La4PSe2S [I4/mmm] / r²SCAN / K0: 76 GPa
Co3Cu4 [R-3m] / GGA-PBEsol / K0: 193 GPa